Calculated properties

Experimentally, bulk ZrO2 (monoclinic, P21/c) has a band gap of 5.83 eV (direct). Within HSE06@PBE, the (110) surface plane of anatase-type ZrO<sub>2</sub> (5.7-Å-thick slab) is found to have a calculated band gap of 5.82 eV.

Within HSE06@PBE, the (110) surface plane of TaAlO<sub>4</sub> (I4<sub>1</sub>md) (6.9-Å-thick slab) is found to have a calculated smallest direct gap of 5.350 eV.

Within r2SCAN+D4, the (10-10) surface plane of wurtzite HgS (P6<sub>3</sub>mc) (7.2-Å-thick slab) is found to have an electron affinity of 4.83 eV.

Experiment gives bulk GeS2 (amorphous) an optical gap of 3.2 eV (298 K, approximate). Within LDA, a 2D slab of GeS<sub>2</sub> (P4<sub>2</sub>/nmc) (1-layer slab) is found to have a calculated band gap of 1.52 eV.

A neutral Cl-site vacancy (VCl) in TlCl (Fm-3m) (supercell size: 32 atoms) was studied in PBE, where its mean outward shift of the defect site's first shell of neighbours equals -0.072 Å and its largest shift of a host atom equals 0.102 Å.

A 2D slab of MoWO<sub>4</sub> (Cm) (2-layer slab) was studied in r²SCAN, where its electron affinity equals 5.64 eV.

Within PBE, substitutional Pb on the vanadium site (Pb<sub>V</sub>) in VTaTi<sub>2</sub>Si<sub>4</sub> (Pmm2) (1 out of 4) is found to have a lattice constant a of 3.624 Å, a lattice constant b of 7.432 Å, a lattice constant c of 4.504 Å, a mean distance from the doped site to its 12 nearest neighbours of 2.965 Å and a change in volume per atom of 3.892 %.

A neutral O self-interstitial (O<sub>i</sub>) in Zn<sub>3</sub>Cd<sub>2</sub>MgO<sub>6</sub> (Cm) (36-site supercell, all Δμ = 0 relative to the elemental phases) was studied in r2SCAN+rVV10, where its defect formation energy equals 0.71 eV.